CoC4N2H8O4 (C2/m), neutral H interstitial, 38-atom cell by SCAN+rVV10 → net spin moment of the cell 5 μB, largest spin moment on one atom 2.638 μB
LiCa2NSe (P4/mmm), Ge substituting for N, 1 in 8 by PBEsol (remark: doubtful) → net spin moment of the cell 0.333 μB, largest spin moment on one atom 0.073 μB
ordered In0.125Ga0.5Al0.375As (Pm), iron substitutional on gallium (site 4 of 4), substituted fraction x = 1/16 by r2SCAN → net spin moment of the cell 5 μB, largest spin moment on one atom 3.627 μB
chalcopyrite CdSnP2 (I-42d), Re substituting for Cd, 1 in 10 by PBEsol (remark: doubtful: the moment doesn't fit the electron count, so bands are partly filled on this k-mesh) → net spin moment of the cell 0.662 μB, largest spin moment on one atom 0.143 μB